Computed values

Compound; System; Method; Remark; Mean initial-state O 1s binding-energy shift (relative to the same atoms without the defect) [eV]
amorphous InGaZnO4 (cooled at 3 K/ps); "11 non-hydroxyl O atoms (those within 4 Å of the defect) at interstitial H (charge +1; as a hydroxyl; nearest metals Zn at 2.4 Å, In at 2.6 Å, In at 2.7 Å, In at 2.8 Å and In at 2.8 Å)"; r2SCAN; "not checked against measurements; a learned potential made the glass; without the cell's charged background, about 0.2 eV higher per unit of positive charge"; 0.02